Simulation summary

compound & symmetry & system & theory & remark & result \\
\hline
Mo segregated at the Σ7 (21$\bar{3}$0)[0001] symmetric tilt grain boundary in hcp Ru & - & lowest-energy site, one solute atom per 0.61 nm² & r2SCAN & - & nearest Ru neighbour distance from the Mo solute 2.64 Å; Mo solute charge from Bader analysis 0.82 e; magnetic moment of the Mo solute (Hirshfeld) 0.00 μB; Mo solute Voronoi volume 16.6 Å^3 \\
graphene-supported Sn_2 cluster & - & lowest total energy among the structures sampled, no cluster-surface reaction & PBEsol & the same calculation in r2SCAN+rVV10 missed its lab check & E$_b$/n relative to isolated adatoms (positive = attractive) 1.04 eV; energy to remove one atom from the cluster as an isolated adatom 2.09 eV \\
gas-phase reaction InH2(NiPr2) → InH + HNiPr2 & - & - & ωB97M(2)//PBE0-D3(BJ) & not checked against measurements & one-step activation enthalpy at 298 K 202.5 kJ mol⁻¹ \\
densified a-SiO$_2$ & - & one CO2 molecule, closest guest–host pair C···O at 2.35 Å, in one cell's bottleneck, bounded by a ring of 9 Si plus 9 O and centred 1.95 Å from the nearest atom of the glass without the guest & rev-vdW-DF2 on r²SCAN+rVV10 geometries & not checked against measurements; the glass is a bond-switching model & bottleneck energy of the easiest permeation path through the glass, relative to the permeant in vacuum 1.53 eV; diffusion energy barrier ΔE$_{diff}$ (top of the easiest pathway through the glass, with the lowest-energy site as zero) 1.67 eV \\
gaseous Si(OEt)4 & - & name: tetraethoxysilane (TEOS) & r²SCAN-D4//ωB97X-D3(BJ) & not checked against measurements & VIE 8.97 eV; adiabatic IE 8.80 eV \\
Se adatom on free-standing monolayer GaSe & - & - & rev-vdW-DF2 & - & favoured charge state q for E$_F$ in the middle of the gap 0.00 e \\
CsCl-type LiAg & Pm-3m & - & PBEsol & not checked against measurements & specific Sharvin conductance, (001) plane 0.798 ×10¹⁵ S/m²; specific Sharvin conductance, (110) plane 0.775 ×10¹⁵ S/m²; specific Sharvin conductance, (111) plane 0.842 ×10¹⁵ S/m²; ⟨G/A⟩ in the ballistic limit, averaged over all plane normals 0.804 ×10¹⁵ S/m² \\
gaseous Zr(GeH3)Cl3⁻ & - & doublet, anion of: trichloro(germyl)zirconium & ωB97X-D3(BJ) & - & widest Cl–Zr–Ge angle 118 deg \\
NH$_3$ on clean 4H-SiC(11$\bar{2}$0) & - & molecular adsorbate, areal density 0.93 nm⁻² & rev-vdW-DF2//r²SCAN+rVV10 & the same calculation in r2SCAN+rVV10 missed its lab check & electronic adsorption energy ΔE$_{ads}$, exothermic negative -2.21 eV \\
In-Ga-Zn oxide (amorphous, 1:1:2 metal atomic ratio) & - & Zn atom (bonded to 4 O at 1.95 to 2.17 Å), melt-quench model no. 4, without defects & r2SCAN & such values missed their lab check; a learned potential made the glass & C_Q(⁶⁷Zn) 23.6 MHz; asymmetry η$_Q$ of the quadrupole coupling tensor 0.58 \\
In-Ga-Zn oxide (amorphous, 1:3:2 metal atomic ratio) & - & O atom (bonded to 1 In, 1 Ga and 1 Zn; 2.68 Å from the defect) at interstitial H (charge +1; as a hydroxyl; nearest metals Ga at 2.5 Å, Ga at 2.6 Å, In at 2.9 Å, In at 3.3 Å and Zn at 3.5 Å) & r2SCAN & such values missed their lab check; a learned potential made the glass & ¹⁷O quadrupolar coupling constant C_Q 5.25 MHz; asymmetry η$_Q$ of the quadrupole coupling tensor 0.04 \\
AB-type thermal ALD of Mo on Mo(110) (A = MoHCp(CO)3, B = H$_2$) & - & doses: 10 Pa for 2 s then 100 Pa for 10 s, with 5 s purges & a mean-field microkinetic model on rev-vdW-DF2 (worse than guessing on published processes) & this model missed its lab check; the model has no sink for the precursor's carbon, so any that stays limits growth; no growth of Mo, with solid MoC favoured; that may be false, as this functional puts deposition too far uphill; not yet steady & net Mo deposition per ALD cycle at 400 °C 0.022 atoms/nm² \\
Be-Sn co-doped wurtzite AlN with 4.17% Be and 4.17% Sn on the cation sites & - & zero stress, one Al$_{44}$Be$_2$Sn$_2$N$_{48}$ special quasirandom structure (SQS), single-domain & r2SCAN & not checked against measurements & piezoelectric coefficient e$_{33}$ 1.45 C m⁻²; piezoelectric coefficient e$_{31}$ -0.56 C m⁻²; piezoelectric coefficient e$_{15}$ -0.29 C m⁻²; e$_{31}$,f -0.96 C m⁻² \\
electron-attachment-induced cleavage of vapor-phase RuOF$_2$ into neutral RuOF and the atomic fluorine anion & - & - & CCSD(T)//ωB97X-D3(BJ) & not checked against measurements; some of this molecule's thresholds have a large triples correction; a ground state's spin is unsure & minimum energy thermochemically required for the reaction at 0 K 0.85 eV \\
low-density amorphous InGaZnO$_4$ (4.75 g/cm³) & - & O atom (of a hydroxyl; neighbours Zn at 2.00 Å (which has 3 O), In at 2.20 Å (5 O), In at 2.36 Å (6 O); H at 0.966 Å; 0.97 Å from the defect) at interstitial H (charge -1; as a hydroxyl; nearest metals Zn at 2.4 Å, In at 2.7 Å, In at 2.8 Å, Zn at 2.9 Å and In at 2.9 Å) & HSE06 on r²SCAN geometries & such values missed their lab check; a learned potential made the glass; metals trap two of the electrons, and in HSE06 such forms are almost never as stable as charge +1; includes a lasting rearrangement of the glass & ¹⁷O quadrupolar coupling constant C_Q -6.36 MHz; asymmetry η$_Q$ of the quadrupole coupling tensor 0.29 \\
gas-phase reaction Rh(Me-amd)(C2H4)2 → Rh(Me-amd)(C2H4) + C2H4 & - & Me-amd: N,N'-dimethylacetamidinato & ωB97M(2)//PBE0-D3(BJ) & not checked against measurements & BDE at 298 K 173.6 kJ mol⁻¹ \\